formula  case  method  remark  segregation energy at the most stable site, relative to the most stable site in bulk Ru (negative = bound) [eV]
H impurity at the hcp Ru (20-21)[1-210] symmetric tilt GB  solute coverage 1.39 atoms/nm²  RPBE  the same calculation in r2SCAN missed its lab check  -0.23